Simulation summary

Formula; Symmetry; Case; Theory; ¹¹⁹Sn Mössbauer isomer shift [mm/s]
P4 Si1 Sn1 Zn2; I-4; element: Sn; r2SCAN, calibrated; 1.63